First-principles data

crystal	space group	system	functional	lattice strain Δd/d0 of the (11-20) planes [%]
Ta2Al3C4	No. 194	+2% biaxial strain in the (11-20) plane	r²SCAN	-1.130
ordered GaAs0.6Sb0.4	No. 160	+1.2% biaxial strain in the (11-20) plane	GGA-PBEsol	-0.786
CdI2-type IrTe2	-	-0.75% biaxial strain in the (11-20) plane	r²SCAN+D3(BJ)	0.609
ordered W0.5Mo0.5Ru3	No. 187	-4.5% biaxial strain in the (11-20) plane	GGA-PBE	4.693
In2Ga3AlN6	No. 156	+1.6% biaxial strain in the (11-20) plane	GGA-PBE	-1.012
wurtzite MgO	No. 186	-3% biaxial strain in the (11-20) plane	GGA-PBEsol	3.619
Re3N	No. 187	+3% biaxial strain in the (11-20) plane	GGA-PBEsol	-2.019
wurtzite HgTe	-	-1.2% biaxial strain in the (11-20) plane	GGA-PBE	1.192
NbZr2O6	No. 164	-1% biaxial strain in the (11-20) plane	GGA-PBE	1.011
PbSi2C3	No. 186	+3% biaxial strain in the (11-20) plane	GGA-PBEsol	-1.077
CoPdNi	No. 156	-1% biaxial strain in the (11-20) plane	GGA-PBE	0.819
TiNbVN3	No. 156	+1.6% biaxial strain in the (11-20) plane	GGA-PBE	-0.793
wurtzite CdSe	-	-1.6% biaxial strain in the (11-20) plane	GGA-PBEsol	1.890
sederholmite (NiSe)	-	+1% biaxial strain in the (11-20) plane	LDA	-1.206
hexagonal La2O2S	-	-1.2% biaxial strain in the (11-20) plane	GGA-PBEsol	1.087
ω-Ti	-	+1.6% biaxial strain in the (11-20) plane	LDA	-1.232
WMo6C7	No. 187	+1.6% biaxial strain in the (11-20) plane	r²SCAN	-0.869
CdSnO3	R32	+0.8% biaxial strain in the (11-20) plane	GGA-PBEsol	-0.834
Cu2CdSnO4	P-3m1	+1.6% biaxial strain in the (11-20) plane	r²SCAN	-1.812
21R-SiC	R3m	+1.5% biaxial strain in the (11-20) plane	LDA	-0.471
hexagonal Mg2Ni	P6222	+1% biaxial strain in the (11-20) plane	GGA-PBEsol	-0.635
HgZnS2	P3m1	+2% biaxial strain in the (11-20) plane	GGA-PBEsol	-2.020
w-BN	-	+1% biaxial strain in the (11-20) plane	GGA-PBEsol	-0.203
AlGaMgO4	No. 160	+1.2% biaxial strain in the (11-20) plane	GGA-PBEsol	-1.226